First-principles data

When tetrakis(dimethylamido)hafnium adsorbed on a full inhibitor layer of 3-hexyne (bound by hexyne → C6H9* + ½ H2; 3.4 per nm²), less one molecule per cell, on bare Co(0001) slab (1.47 nm² supercell, gas pressure 10 Pa) is calculated with transition-state theory on rev-vdW-DF2//r2SCAN+rVV10 (remark: not checked against measurements; with estimated vibrations), the log10 of the equilibrium site occupancy (fraction of sites) by the intact molecule at 250 °C, neglecting reactions is -9.3.
When bis(ethylcyclopentadienyl)ruthenium adsorbed on a full inhibitor layer of (dimethylamino)trimethylsilane (bound by SiMe3(NMe2) + H* → SiC3H9* + C2H7N; 0.7 per nm²) on methylated a-SiO2 representing SiOCH, with surface densities of 2.8 nm⁻² for Si-CH3 and 1.4 nm⁻² for OH (1.45 nm² supercell, gas pressure 10 Pa) is calculated with transition-state theory on r2SCAN+rVV10 (remark: not checked against measurements; one patch of a glass that a learned potential made; the slab may have a lower form; with estimated vibrations), the log10 of the equilibrium site occupancy (fraction of sites) by the intact molecule at 250 °C, neglecting reactions is -8.2.
We ran transition-state theory on rev-vdW-DF2//r2SCAN+rVV10 on MoOF4 adsorbed on a full inhibitor layer of acetic acid (bound by AcOH + NH2* → C2H3O2* + NH3; 4.3 per nm²), less one molecule per cell, on amorphous Si3N4 with 4.3×10¹⁴ cm⁻² NH2 and 4.3×10¹⁴ cm⁻² NH (1.16 nm² supercell, gas pressure 10 Pa) (remark: not checked against measurements; one patch of a glass that a learned potential made; the slab has a lower form; with estimated vibrations) and found that its log10 of the equilibrium site occupancy (fraction of sites) by the intact molecule at 400 °C, neglecting reactions is -5.1.
We ran transition-state theory on r2SCAN+rVV10 on (cyclopentadienyl)trimethoxohafnium adsorbed on bare Mo(110) slab (1.12 nm² supercell, gas pressure 10 Pa) and found that its log10 of the equilibrium site occupancy (fraction of sites) by the intact molecule at 250 °C, neglecting reactions is 0.0.
We ran transition-state theory on optB88-vdW//r2SCAN+rVV10 on MoO2Cl2 adsorbed on a full inhibitor layer of butylphosphonic acid (bound by BuPO3H2 → PC4H10O3* + ½ H2; 5.4 per nm²) on bare W(110) slab (1.48 nm² supercell, gas pressure 10 Pa) (remark: not checked against measurements; the adsorbed precursor is ionized, so this holds only at about one per cell; with estimated vibrations) and found that its log10 of the equilibrium site occupancy (fraction of sites) by the intact molecule at 400 °C, neglecting reactions is -4.9.
When trichloro(cyclopentadienyl)hafnium adsorbed on a full inhibitor layer of bis(dimethylamino)dimethylsilane (bound by SiMe2(NMe2)2 → SiC6H17N2* + ½ H2; 1.9 per nm²) on bare Ru(0001) slab (1.57 nm² supercell, gas pressure 10 Pa) is calculated with transition-state theory on r2SCAN+rVV10 (remark: not checked against measurements; with estimated vibrations), the log10 of the equilibrium site occupancy (fraction of sites) by the intact molecule at 250 °C, neglecting reactions is -9.0.
When tetrakis(dimethylamido)hafnium adsorbed on a full inhibitor layer of 1,2,4-triazole (bound by triazole + OH* → C2H2N3* + H2O; 4.2 per nm²) on a-HfO2 with an OH site density of 6.7 sites/nm² (1.19 nm² supercell, gas pressure 10 Pa) is calculated with transition-state theory on rev-vdW-DF2//r2SCAN+rVV10 (remark: not checked against measurements; one patch of a glass that a learned potential made; with estimated vibrations), the log10 of the equilibrium site occupancy (fraction of sites) by the intact molecule at 250 °C, neglecting reactions is -7.5.
When tetrakis(tert-butoxo)hafnium adsorbed on a full inhibitor layer of aniline (bound by aniline → C6H6N* + ½ H2; 5.4 per nm²), less one molecule per cell, on bare Cu(111) slab (1.48 nm² supercell, gas pressure 10 Pa) is calculated with transition-state theory on rev-vdW-DF2//r2SCAN+rVV10 (remark: not checked against measurements; with estimated vibrations), the log10 of the equilibrium site occupancy (fraction of sites) by the intact molecule at 250 °C, neglecting reactions is -10.9.
When tetrakis(dimethylamido)molybdenum adsorbed on O-covered TiN(111) (1 ML O in the sites the next N layer would occupy), 1/3 of the O carrying H (0.93 nm² supercell, gas pressure 10 Pa) is calculated with transition-state theory on r2SCAN+rVV10 (remark: not checked against measurements; a lower, reacted state exists), the log10 of the equilibrium site occupancy (fraction of sites) by the intact molecule at 250 °C, neglecting reactions is -3.5.
We ran transition-state theory on rev-vdW-DF2//r2SCAN+rVV10 on MoO2Cl2 adsorbed on a full inhibitor layer of trimethoxy(propyl)silane (bound by Si(nPr)(OMe)3 + H* → SiC5H13O2* + CH4O; 1.6 per nm²) on amorphous Ta2O5 with 4.7 OH per nm² (1.27 nm² cell, gas at 10 Pa) (remark: not checked against measurements; one patch of a glass that a learned potential made; the slab has a lower form; with estimated vibrations) and found that its log10 of the equilibrium site occupancy (fraction of sites) by the intact molecule at 400 °C, neglecting reactions is -8.0.
When MoOCl4 adsorbed on a full inhibitor layer of butylphosphonic acid (bound by BuPO3H2 + OH* → PC4H10O3* + H2O; 5.4 per nm²) on a-Al2O3 with an OH site density of 7.2 sites/nm² (1.11 nm² supercell, gas pressure 10 Pa) is calculated with transition-state theory on optB88-vdW//r2SCAN+rVV10 (remark: not checked against measurements; one patch of a glass that a learned potential made; the reference layer relaxed to a lower form; the slab has a lower form; with estimated vibrations), the log10 of the equilibrium site occupancy (fraction of sites) by the intact molecule at 400 °C, neglecting reactions is -8.5.